First-principles data

At the DFT (r2SCAN) level, Al2InPt8 (C2/m) shows a DOS at the Fermi level of 0.57 per eV per atom.

According to DFT (r2SCAN), Mn8WTa3 (P1) has a DOS at the Fermi level of 0.86 per eV per atom.

According to DFT (r2SCAN), Mo2Sm2C3 (C2/m) has a DOS at the Fermi level of 0.44 per eV per atom.

According to DFT (r2SCAN), AgHfY2 (P4/mmm) has a DOS at the Fermi level of 0.91 per eV per atom.

At the DFT (r2SCAN) level, Al2GaAg4 (P3m1) shows a DOS at the Fermi level of 0.27 per eV per atom.

At the r²SCAN+rVV10 level, SnHgPo (P4/nmm) shows a DOS at the Fermi level of 0.099 per eV per atom.

According to DFT (r2SCAN), Al2TiGe (I4/mmm) has a DOS at the Fermi level of 0.44 per eV per atom.

According to DFT (r2SCAN), ScZrFeNi (F-43m) has a DOS at the Fermi level of 0.47 per eV per atom.

According to DFT (r2SCAN), Ni9AlSb2 (P4/mmm) has a DOS at the Fermi level of 0.37 per eV per atom.

According to DFT (r2SCAN), Zn2RhHf3 (P4/mmm) has a DOS at the Fermi level of 0.39 per eV per atom.

According to DFT (r2SCAN), Sr2AuIn2 (C2/m) has a DOS at the Fermi level of 0.61 per eV per atom.

At the DFT (r2SCAN) level, Sn4Zn3RhSr2 (P-4m2) shows a DOS at the Fermi level of 0.45 per eV per atom.